{"formula": "rhombohedral Al2CaP2", "sg": "R-3m, No. 166", "xc": "an independent-particle absorption spectrum (r2SCAN, shifted to HSE06's gap)", "electronic contribution to the relative permittivity at the independent-particle level": 8.75, "long-wavelength birefringence in the independent-particle approximation": 0.113, "index of refraction n(λ → ∞) at the independent-particle level": 2.96, "polarization anisotropy of the absorption onset [eV]": 0.04, "calculated optical absorption edge minus bandgap [eV]": 1.57}
{"formula": "monoclinic Sn4Hg6Na3F23", "sg": "Cm, No. 8", "xc": "r2SCAN with independent particles and HSE06's gap", "electronic contribution to the relative permittivity at the independent-particle level": 3.01, "polarization anisotropy of the absorption onset [eV]": 0.05, "maximum theoretical power conversion efficiency (PCE) of a solar absorber layer 500 nm thick [%]": 0.8, "α(589 nm) [per μm]": 0.00}